Simulation summary

Q: What does PET-MAD-S 1.6+D3(BJ) (machine-learned potential) give for CsKF2 (P4/mmm) (remark: without LO-TO splitting)?
A: The highest phonon wavenumber at q = 0 (without LO–TO splitting) is 217 1/cm.

Task: estimate the DFT-PBE result for ordered HgS0.5Se0.5 (P3m1, No. 156) (remark: without LO-TO splitting).
Answer: highest phonon wavenumber at q = 0 (without LO–TO splitting) 227 1/cm

Task: estimate the MACE-MPA-0 (machine-learned potential) result for YNbO4 (P2/c, No. 13) (remark: without LO-TO splitting).
Answer: highest phonon wavenumber at q = 0 (without LO–TO splitting) 756 1/cm
When YNbO4 (M fergusonite (monoclinic), C2/c) is measured, the highest zone-centre phonon is 832 cm⁻¹ (Raman-active modes only, Raman spectroscopy).

Q: What does PET-MAD-S 1.6 (machine-learned potential) give for CdSb4 (P21/c) (remark: without LO-TO splitting)?
A: The highest phonon wavenumber at q = 0 (without LO–TO splitting) is 171 1/cm.

Task: estimate the DFT-PBEsol result for Cd2HgF6 (Immm, No. 71) (remark: without LO-TO splitting).
Answer: highest phonon wavenumber at q = 0 (without LO–TO splitting) 371 1/cm

Task: estimate the MACE-MPA-0 (machine-learned potential) result for ScCu3In2O6 (C2/m, No. 12) (remark: without LO-TO splitting).
Answer: highest phonon wavenumber at q = 0 (without LO–TO splitting) 615 1/cm

Task: estimate the DFT-PBE result for WMoGe2Si2 (Cm, No. 8) (remark: without LO-TO splitting).
Answer: highest phonon wavenumber at q = 0 (without LO–TO splitting) 359 1/cm

Task: estimate the DFT-PBEsol result for Si5CGe4 (R3m, No. 160) (remark: without LO-TO splitting).
Answer: highest phonon wavenumber at q = 0 (without LO–TO splitting) 732 1/cm

Q: What does optB86b-vdW give for C (R-3m) (remark: without LO-TO splitting)?
A: The highest phonon wavenumber at q = 0 (without LO–TO splitting) is 1574 1/cm.
In the lab, C (diamond, Fd-3m) shows a highest zone-centre phonon of 1332 cm⁻¹ (single crystal, T2g, Raman).

Q: What does Stillinger-Weber (force field) give for ordered ZnSe0.6Te0.4 (Imm2, No. 44) (remark: without LO-TO splitting)?
A: The highest phonon wavenumber at q = 0 (without LO–TO splitting) is 326 1/cm.

Task: estimate the PET-OMat-S (machine-learned potential) result for ordered Ta0.5Nb0.5Ru (P4/mmm, No. 123) (remark: without LO-TO splitting).
Answer: highest phonon wavenumber at q = 0 (without LO–TO splitting) 195 1/cm

Q: What does SevenNet-0 (machine-learned potential) give for CoCu3 (Pm-3m) (remark: without LO-TO splitting)?
A: The highest phonon wavenumber at q = 0 (without LO–TO splitting) is 222 1/cm.